First-principles data

Mo–Re pair (neutral atoms, isolated), lowest state found, referenced to the free atoms; scalar-relativistic CCSD(T) (remark: not checked against measurements); pair interaction energy at an interatomic distance of 0.4 Å 7222.2 eV; pair interaction energy at an interatomic distance of 0.45 Å 5043.7 eV; pair interaction energy at an interatomic distance of 0.5 Å 3549.4 eV; pair interaction energy at an interatomic distance of 0.6 Å 1886.1 eV; pair interaction energy at an interatomic distance of 0.7 Å 1078.4 eV; pair interaction energy at an interatomic distance of 0.8 Å 632.1 eV
bare Mo(110) versus amorphous SiO2 with 4.1 OH per nm², initial uptake of MoCl5 after the inhibitor 1-hexyne (100 Pa; a full layer wherever it stays), precursor at 10 Pa; transition-state theory on optB88-vdW//r2SCAN+rVV10 (no better than guessing on published processes) (remark: r2SCAN+rVV10 missed its lab check on sticking probabilities; first steps on ideal surfaces, not a film's selectivity; one patch of a glass that a learned potential made; the slab has a lower form; this approach missed its lab check on selectivity; uptake on Mo(110) may be too low; uptake on SiO2 may be too low); log10 of the uptake rate ratio of Mo(110) to SiO2 at 250 °C -32.0; log10 of the uptake rate ratio of Mo(110) to SiO2 at 400 °C -25.6; log10 of the uptake rate ratio of Mo(110) to SiO2 at 550 °C -21.2
the reaction 2 Co(iPr-amd)2(g) + 9 Al(CH3)3(g) + 3/2 H2(g) → Co2Al9(s) + 10 CH3CHCH2(g) + 8 HCN(g) + 21 CH4(g), iPr-amd: N,N'-diisopropylacetamidinate; RPBE//rev-vdW-DF2 (remark: this method missed its lab check, putting depositions too far uphill); ΔE_elec of reaction -3.26 eV; reaction Gibbs energy at 200 °C with all gaseous species at partial pressures of 1 bar -20.86 eV; reaction Gibbs energy at 300 °C with all gaseous species at partial pressures of 1 bar -24.27 eV; reaction Gibbs energy at 400 °C with all gaseous species at partial pressures of 1 bar -27.61 eV
dissociative ionization of gas-phase MgCl(OH) by electron impact to give Mg(OH)⁺ + Cl + 2e⁻; PBE0-D3(BJ)//ωB97X-D3(BJ) (remark: not checked against measurements); reaction threshold energy from thermochemistry at 0 K 12.21 eV